Calculated properties

Zn<sub>5</sub>STe<sub>4</sub> (space group Imm2, no. 44) by vdW-DF2 => m<sub>h</sub>* (harmonic average over directions) 0.375 m0
Zn3CoTe4O12 (space group P-1) by r²SCAN (remark: doubtful) => m<sub>h</sub>* (harmonic average over directions) 6.077 m0
In<sub>4</sub>S<sub>3</sub>Se<sub>3</sub> (space group Pm, no. 6), free-standing 2D crystal, 1 monolayer by rVV10 (remark: doubtful: the gap is so narrow that the bands may be inverted) => m<sub>h</sub>* (harmonic average over directions) 0.424 m0
In<sub>2</sub>TeSe (space group Cm, no. 8) by r2SCAN+D3(BJ) (remark: doubtful: it relaxed to a cell whose proportions differ from the given one's by over 8%) => m<sub>h</sub>* (harmonic average over directions) 0.274 m0